Crystal & Symmetry & Case & Theory & Result \\
\hline
W$_5$Mo intermetallic & P4/mmm & - & r²SCAN & density of electronic states g(E) within roughly 0.2 eV on either side of the Fermi level 0.438 states/eV per atom \\
MoPt intermetallic & Pmma & biaxially strained by +3% in the (001) plane, cell otherwise fixed & mBEEF & density of electronic states g(E) within roughly 0.2 eV on either side of the Fermi level 0.721 states/eV per atom; average v$_F$ 3.667 10⁵ m/s; strain-induced change in total energy 56.24 meV/atom; ⟨σ$_∥$⟩ (tension positive) 19.20 GPa \\
HfTaSTe$_3$ & P3m1 & - & MS-PBEl & density of electronic states g(E) within roughly 0.2 eV on either side of the Fermi level 0.610 states/eV per atom \\
HfTaCSi & R3m & - & r²SCAN & density of electronic states g(E) within roughly 0.2 eV on either side of the Fermi level 0.612 states/eV per atom; average v$_F$ 4.185 10⁵ m/s \\
Ti6CSb & R-3 & - & SCAN+rVV10 & density of electronic states g(E) within roughly 0.2 eV on either side of the Fermi level 0.592 states/eV per atom \\
Pd$_2$CoNi$_4$ intermetallic & Imm2 & - & GAM & density of electronic states g(E) within roughly 0.2 eV on either side of the Fermi level 1.429 states/eV per atom; spin polarization near the Fermi level -82.46 %; largest local spin magnetic moment μ$_{spin}$ 2.012 μ_B \\
MgMnRh$_2$ intermetallic & Fm$\bar{3}$m & constrained to the MgTaRh$_2$ lattice & r²SCAN & density of electronic states g(E) within roughly 0.2 eV on either side of the Fermi level 0.867 states/eV per atom; average v$_F$ 3.501 10⁵ m/s; spin polarization near the Fermi level 49.90 %; G$_H$ 55.52 GPa; E$_{VRH}$ 142.2 GPa; elastic stiffness constant C$_{11}$ 154.4 GPa \\
FePt$_4$Pd$_4$ intermetallic & I4/mmm & - & SOGGA & density of electronic states g(E) within roughly 0.2 eV on either side of the Fermi level 1.003 states/eV per atom; spin polarization near the Fermi level -7.22 %; largest local spin magnetic moment μ$_{spin}$ 3.285 μ_B \\
Sr2HfNbS6 & P4/mmm & - & r2SCAN+rVV10 & density of electronic states g(E) within roughly 0.2 eV on either side of the Fermi level 0.220 states/eV per atom \\
Rh7Au & Fm-3m & - & GGA-PBEsol & density of electronic states g(E) within roughly 0.2 eV on either side of the Fermi level 1.562 states/eV per atom; G$_H$ 132.1 GPa; E$_{VRH}$ 341.8 GPa; elastic stiffness constant C$_{11}$ 404.6 GPa; elastic stiffness constant C$_{12}$ 212.0 GPa; elastic stiffness constant C$_{44}$ 163.2 GPa \\
zirconium niobium germanide (Zr$_2$Nb$_2$Ge$_3$) & C2/m & +1.5% (001) biaxial strain & BEEF-vdW & density of electronic states g(E) within roughly 0.2 eV on either side of the Fermi level 0.455 states/eV per atom \\
iridium germanide (IrGe) & Pnma & at a pressure of 6 GPa & GGA-PBEsol & density of electronic states g(E) within roughly 0.2 eV on either side of the Fermi level 0.528 states/eV per atom \\